{"formula": "an isolated pair of neutral Li and Zn atoms", "case": "lowest electronic state found, spin-unrestricted", "xc": "scalar-relativistic ωB97M-V", "remark": "unlike r2SCAN's", "net unpaired electron count at an internuclear distance of 0.3 Å": 1, "net unpaired electron count at an internuclear distance of 0.35 Å": 1, "net unpaired electron count at an internuclear distance of 0.4 Å": 1, "net unpaired electron count at an internuclear distance of 0.45 Å": 1, "net unpaired electron count at an internuclear distance of 0.5 Å": 1}
{"formula": "free pair of neutral lutetium and hafnium atoms", "case": "lowest electronic state found, spin-unrestricted", "xc": "scalar-relativistic LDA", "remark": "unlike r2SCAN's", "net unpaired electron count at an internuclear distance of 0.45 Å": 3, "net unpaired electron count at an internuclear distance of 1.6 Å": 1}
{"formula": "free pair of neutral lanthanum and lutetium atoms", "case": "lowest electronic state found, spin-unrestricted", "xc": "scalar-relativistic r2SCAN", "net unpaired electron count at an internuclear distance of 1.1 Å": 2, "net unpaired electron count at an internuclear distance of 1.2 Å": 2, "net unpaired electron count at an internuclear distance of 1.3 Å": 4, "net unpaired electron count at an internuclear distance of 1.4 Å": 4, "net unpaired electron count at an internuclear distance of 1.5 Å": 4, "net unpaired electron count at an internuclear distance of 1.6 Å": 4}
{"formula": "free pair of neutral cadmium and barium atoms", "case": "lowest electronic state found, spin-unrestricted", "xc": "scalar-relativistic MP2", "remark": "unlike r2SCAN's", "net unpaired electron count at an internuclear distance of 2.8 Å": 0.00, "net unpaired electron count at an internuclear distance of 3 Å": 0.00}
{"formula": "homonuclear pair of neutral calcium atoms in isolation", "case": "lowest electronic state found, spin-unrestricted", "xc": "scalar-relativistic PBE0", "remark": "unlike r2SCAN's", "net unpaired electron count at an internuclear distance of 0.25 Å": 0.00, "net unpaired electron count at an internuclear distance of 0.35 Å": 0.00, "net unpaired electron count at an internuclear distance of 2.6 Å": 0.00}
{"formula": "free pair of neutral sodium and cobalt atoms", "case": "lowest electronic state found, spin-unrestricted", "xc": "scalar-relativistic r2SCAN", "remark": "spin-contaminated, so the true ground state's may differ", "net unpaired electron count at an internuclear distance of 0.3 Å": 0.00}
{"formula": "free pair of neutral copper and gallium atoms", "case": "lowest electronic state found, spin-unrestricted", "xc": "scalar-relativistic r2SCAN", "net unpaired electron count at an internuclear distance of 0.25 Å": 2, "net unpaired electron count at an internuclear distance of 0.3 Å": 2, "net unpaired electron count at an internuclear distance of 0.35 Å": 2, "net unpaired electron count at an internuclear distance of 0.4 Å": 2, "net unpaired electron count at an internuclear distance of 0.45 Å": 2, "net unpaired electron count at an internuclear distance of 0.5 Å": 2}
{"formula": "an isolated pair of neutral Mg and Br atoms", "case": "lowest electronic state found, spin-unrestricted", "xc": "scalar-relativistic r2SCAN", "net unpaired electron count at an internuclear distance of 2 Å": 1, "net unpaired electron count at an internuclear distance of 2.2 Å": 1}
{"formula": "free pair of neutral aluminum and vanadium atoms", "case": "lowest electronic state found, spin-unrestricted", "xc": "scalar-relativistic r2SCAN", "net unpaired electron count at an internuclear distance of 2.2 Å": 6}
{"formula": "free pair of neutral palladium and tungsten atoms", "case": "lowest electronic state found, spin-unrestricted", "xc": "scalar-relativistic ωB97M-V", "remark": "unlike r2SCAN's", "net unpaired electron count at an internuclear distance of 1.6 Å": 2}
{"formula": "free pair of neutral beryllium and cesium atoms", "case": "lowest electronic state found, spin-unrestricted", "xc": "scalar-relativistic PBE0", "remark": "unlike r2SCAN's", "net unpaired electron count at an internuclear distance of 0.5 Å": 1}
{"formula": "free pair of neutral beryllium and technetium atoms", "case": "lowest electronic state found, spin-unrestricted", "xc": "scalar-relativistic r2SCAN", "net unpaired electron count at an internuclear distance of 0.35 Å": 1, "net unpaired electron count at an internuclear distance of 0.4 Å": 1, "net unpaired electron count at an internuclear distance of 0.45 Å": 1, "net unpaired electron count at an internuclear distance of 0.5 Å": 1, "net unpaired electron count at an internuclear distance of 0.6 Å": 1, "net unpaired electron count at an internuclear distance of 0.7 Å": 1}